When Mo2 Si6 W1 in C222, orthorhombic (-2% uniaxial strain along [100]) is calculated with PET-MAD-S 1.6 (machine-learned potential), the lowest optical phonon at the zone centre (negative if imaginary) is 176.8 cm⁻¹.
When Ag1 Al1 Cd1 Sc1 in F-43m, cubic is calculated with PET-OMat-S (machine-learned potential), the lowest optical phonon at the zone centre (negative if imaginary) is 111.5 cm⁻¹.
When Mo1 S2 Te2 W1 in P-6m2, hexagonal (at 4 GPa) is calculated with PBE+D3(BJ), the lowest optical phonon at the zone centre (negative if imaginary) is 41.05 cm⁻¹.
We ran PET-MAD-S 1.6 (machine-learned potential) on SrAlS2F in P4/mmm and found that its lowest optical phonon at the zone centre (negative if imaginary) is 107.0 cm⁻¹.
When coesite (silicon dioxide) (-3% biaxial strain in the (001) plane) is calculated with Vashishta (force field), the lowest optical phonon at the zone centre (negative if imaginary) is 82.07 cm⁻¹.
We ran PET-OMAD-S (machine-learned potential) on Au4InGe in R3 and found that its lowest optical phonon at the zone centre (negative if imaginary) is 40.98 cm⁻¹.
We ran DFT-LDA on a two-dimensional (2D) nanosheet of germanium monoselenide (GeSe) and found that its lowest optical phonon at the zone centre (negative if imaginary) is 71.30 cm⁻¹.
When Al2 Cu1 Ni1 in P-6m2, hexagonal is calculated with GGA-PBE, the lowest optical phonon at the zone centre (negative if imaginary) is 110.5 cm⁻¹.
When Mo1 N3 Ta1 W1 in R3, rhombohedral is calculated with r²SCAN, the lowest optical phonon at the zone centre (negative if imaginary) is 151.2 cm⁻¹.
When Ge1 Ir3 Pd3 Si2 in P-6, hexagonal is calculated with MACE-MPA-0 (machine-learned potential), the lowest optical phonon at the zone centre (negative if imaginary) is 69.72 cm⁻¹.
We ran PET-OMat-S (machine-learned potential) on As2 Ta1 W1 in Pmm2, orthorhombic (-1.2% biaxial strain in the (100) plane) and found that its lowest optical phonon at the zone centre (negative if imaginary) is 75.99 cm⁻¹.
When NaMgBO3 in C2/c (-1% uniaxial strain along [100]) is calculated with GGA-PBE, the lowest optical phonon at the zone centre (negative if imaginary) is 61.14 cm⁻¹, the mean electronic relative permittivity is 2.709 and the long-wavelength refractive index (mean over directions) is 1.646.
When Hf1 Pb1 S6 Ti2 in P4/mmm, tetragonal is calculated with PET-OMAD-S (machine-learned potential), the lowest optical phonon at the zone centre (negative if imaginary) is -201.7 cm⁻¹.
When Al1 La1 Nb2 O8 in C2, monoclinic is calculated with SevenNet-l3i5 (machine-learned potential), the lowest optical phonon at the zone centre (negative if imaginary) is -33.39 cm⁻¹.
When Ge1 Si2 Sn1 in P-4m2, tetragonal (-2% biaxial strain in the (001) plane) is calculated with revPBE, the lowest optical phonon at the zone centre (negative if imaginary) is 81.82 cm⁻¹.
When half-Heusler yttrium palladium bismuthide in F-43m, cubic (+3% uniaxial strain along [110], other dimensions held) is calculated with PET-MAD-S 1.6 (machine-learned potential), the lowest optical phonon at the zone centre (negative if imaginary) is 113.3 cm⁻¹.
We ran MACE-MPA-0 (machine-learned potential) on GaB2N2P in P3m1 and found that its lowest optical phonon at the zone centre (negative if imaginary) is 147.2 cm⁻¹.
We ran PET-OMAD-S (machine-learned potential) on C6 Mo1 Ta2 Zr3 in P3m1, trigonal and found that its lowest optical phonon at the zone centre (negative if imaginary) is 75.30 cm⁻¹.
We ran GGA-PBEsol on Ge1 Si3 in P2/m, monoclinic and found that its lowest optical phonon at the zone centre (negative if imaginary) is 69.18 cm⁻¹.
When a sheet of GeS (+0.5% biaxial strain in its plane) is calculated with PET-OMat-S (machine-learned potential), the lowest optical phonon at the zone centre (negative if imaginary) is 88.66 cm⁻¹.
We ran PET-OMat-S (machine-learned potential) on C1 Ru3 Zr1 in Pm-3m, cubic and found that its lowest optical phonon at the zone centre (negative if imaginary) is 155.2 cm⁻¹.
When trigonal tellurium (+3% biaxial strain in the (0001) plane, other dimensions held) is calculated with PET-OMat-S+D3(BJ) (machine-learned potential), the lowest optical phonon at the zone centre (negative if imaginary) is 80.98 cm⁻¹.
When Ag1 Al2 Co2 in I4/mmm, tetragonal is calculated with SevenNet-l3i5 (machine-learned potential) (remark: doubtful: it relaxed to a cell whose proportions differ from the given one's by over 8%), the lowest optical phonon at the zone centre (negative if imaginary) is 72.59 cm⁻¹.
We ran GFN1-xTB (tight binding) on Bi4 Ge1 Te7 in P-3m1, trigonal and found that its lowest optical phonon at the zone centre (negative if imaginary) is -152.4 cm⁻¹.
When B1 P2 Sc1 in C2/m, monoclinic is calculated with PET-MAD-S 1.6 (machine-learned potential), the lowest optical phonon at the zone centre (negative if imaginary) is 169.9 cm⁻¹.
When Co2 Fe3 Mn1 in P-3m1, trigonal is calculated with SevenNet-0 (machine-learned potential), the lowest optical phonon at the zone centre (negative if imaginary) is 103.7 cm⁻¹.
When zinc-blende GaAs in F-43m (-1.5% biaxial strain in the (001) plane) is calculated with SevenNet-0 (machine-learned potential), the lowest optical phonon at the zone centre (negative if imaginary) is 219.4 cm⁻¹.
We ran CHGNet 0.3.0 (machine-learned potential) on sodium nitrite (NaNO2) in Imm2, orthorhombic (remark: doubtful: it relaxed to a cell whose proportions differ from the given one's by over 8%) and found that its lowest optical phonon at the zone centre (negative if imaginary) is 49.20 cm⁻¹.
When C15 ZrZn2 is calculated with optB88-vdW, the lowest optical phonon at the zone centre (negative if imaginary) is 111.3 cm⁻¹.
When C1 Ge1 Pb2 in P-4m2, tetragonal is calculated with MACE-MPA-0 (machine-learned potential), the lowest optical phonon at the zone centre (negative if imaginary) is 57.35 cm⁻¹.
We ran SevenNet-l3i5 (machine-learned potential) on Ag4 C1 S1 Sr1 in P-6m2, hexagonal and found that its lowest optical phonon at the zone centre (negative if imaginary) is -113.6 cm⁻¹.
We ran SevenNet-l3i5 (machine-learned potential) on Cd1 Co2 Mg3 Te6 in Pm, monoclinic and found that its lowest optical phonon at the zone centre (negative if imaginary) is 22.24 cm⁻¹.